Calculated properties

When ordered SrCaMgAs0.5P1.5 in Cm, No. 8 is calculated with HSE06 hybrid DFT, the calculated Eg (direct) is 2.045 eV. We ran vdW-DF-cx on Nb6RhPt in Pm-3, No. 200 and found that its density of states within about 0.4 eV of the Fermi energy is 1.009 states/eV per atom and its alloy formation enthalpy from the Pm-3n parent compounds Nb3Pt and Nb3Rh is -2.017 meV atom⁻¹.